DFT results

GGA-PBEsol run on S₂SeTi₃ (space group #8), +0.8% uniaxial strain parallel to [100] finished: longest S–neighbour distance in the first coordination sphere = 2.522 angstrom, average lateral strain = -0.154 %
GFN1-xTB (tight binding) run on ordered Si₀.₅Ge₀.₁₂₅Sn₀.₃₇₅ (space group #3), applied [001]–[010] shear of +1.5% finished: E_strain = 0.259 meV atom⁻¹, shear stress τ = 0.244 GPa
SevenNet-0 (machine-learned potential) run on CdZn2Sc2O6 (space group R3m) finished: C44 = 31.55 GPa
PBE+D3(BJ) run on CuPb4Se4S4 (space group R3m) finished: density of states within about 0.4 eV of the Fermi energy = 0.519 states/eV per atom
rev-vdW-DF2 run on rutile-type O₂W finished: bulk modulus B0 = 299 GPa
MACE-MPA-0 (machine-learned potential) run on Ca₂O₆TiZr (space group #99) (remark: doubtful: it relaxed to a cell whose proportions differ from the given one's by over 8%; without LO-TO splitting) finished: highest Γ-point phonon frequency = 758 cm-1
revTPSS run on S₇SeVW₃ (space group #156) (remark: doubtful: it includes the strain energy of another functional's geometry) finished: enthalpy of formation = -0.81 eV atom⁻¹
HSE06@PBE run on Ge₂O₈SiSn (space group #12), +1% uniaxial strain parallel to [001] finished: computed band gap = 3.70 eV